Simulation summary

Crystal; Space group; Functional; Electronic DOS at the Fermi energy [per eV per atom]
Ir3NiSb8; #10; r2SCAN; 0.30
Pd6Sn2As; P-62m; r2SCAN; 0.20
Pt9Zn2Zr; #123; r2SCAN; 0.70
CaCo2NSi2; #139; r2SCAN; 0.50
Pd3Pt3Zn; #176; r2SCAN; 1.28
TiCrMnAl; F-43m; r2SCAN; 0.44
Pd4Pt2Sn; #12; r2SCAN; 0.61
Co2In5Ti4; #10; r2SCAN; 0.40